Calculated properties

[r²SCAN+rVV10] SiAs₄Te₈ (F4̄3m, #216): magnetization M = 0.00 μB/atom
[r²SCAN+rVV10] Hg2SnSe4 (I-4): magnetization M = 0.00 μB/atom
[DFT-r2SCAN] Cu₂HoSi₂ (I4/mmm, #139) (remark: 4f moments left out): magnetization M = 0.00 μB/atom
[DFT-r2SCAN] ordered Ge₀.₂₅Si₀.₇₅ (P4̄m2, #115): magnetization M = 0.00 μB/atom
[r²SCAN+rVV10] BiGdTe₃ (R3̄m, #166): magnetization M = 0.00 μB/atom
[HSEsol] InSc₃Cs₄P₈S₂₈ (C2, #5): magnetization M = 0.00 μB/atom
[r²SCANh] BeZn₃Cd₄Mg₈S₁₆ (I4̄m2, #119): magnetization M = 0.00 μB/atom
[DFT-r2SCAN] LaPd3Pt2 (P6/mmm): magnetization M = 0.00 μB/atom
[r²SCAN+rVV10] Th₄SiS₃ (I4/mmm, #139): magnetization M = 0.00 μB/atom
[r²SCAN+rVV10] ordered W₀.₅Mo₀.₅O₂ (P1̄, #2): magnetization M = 0.00 μB/atom
[DFT-PBEsol] CuGe2As3 (Cc): magnetization M = 0.00 μB/atom
[DFT-r2SCAN] Al₄PtLa (Cmcm, #63): magnetization M = 0.00 μB/atom
[DFT-r2SCAN] Ni₃TeO₆ (R3, #146) (remark: the magnetic order is undecided): magnetization M = 0.00 μB/atom
[r²SCANh] Al₂Te₄O₁₁ (P2₁/c, #14): magnetization M = 0.00 μB/atom
[r²SCAN+rVV10] Al2SbAs (P-4m2): magnetization M = 0.00 μB/atom
[DFT-r2SCAN] Sc₄C₃ (I4̄3d, #220): magnetization M = 0.00 μB/atom
[DFT-r2SCAN] MgBi₄O₉ (P2/c, #13): magnetization M = 0.00 μB/atom
[DFT-r2SCAN] AuLaGe (P6₃mc, #186): magnetization M = 0.00 μB/atom
[DFT-r2SCAN] ZnSr₂Li (Amm2, #38): magnetization M = 0.00 μB/atom
[DFT-r2SCAN] Cu2MgSiSeS3 (Cm): magnetization M = 0.00 μB/atom
[r²SCAN+rVV10] FeCsAs (P4/nmm, #129): magnetization M = 0.00 μB/atom
[DFT-r2SCAN] Bi₄La₅Te (Immm, #71): magnetization M = 0.00 μB/atom
[r²SCAN+rVV10] SnIn₂Te (P4/nmm, #129): magnetization M = 0.00 μB/atom
[DFT-r2SCAN] Au₇Cu (Fm3̄m, #225): magnetization M = 0.00 μB/atom